DFT results

## PrMn$_{2}$Si$_{2}$ (I4/mmm)
r2SCAN results
interband contribution to ε$_{2}$ at 0.5 eV: 19
interband contribution to ε$_{2}$ at 0.75 eV: 24
interband contribution to ε$_{2}$ at 1 eV: 19
interband contribution to ε$_{2}$ at 1.25 eV: 20
interband contribution to ε$_{2}$ at 1.5 eV: 18
interband contribution to ε$_{2}$ at 2 eV: 17

## ScPd$_{4}$In (C2/m)
r2SCAN results
interband contribution to ε$_{2}$ at 3 eV: 13
interband contribution to ε$_{2}$ at 5 eV: 6.4